Simulation summary

- TaVN$_2$ (P-6), -1.5% uniaxial strain along [1-100]: DFT (PBE) density of states within about 0.4 eV of the Fermi level 0.246 states/eV per atom, energy relative to the unstrained cell 3.035 meV/atom, uniaxial stress, positive in tension -6.023 GPa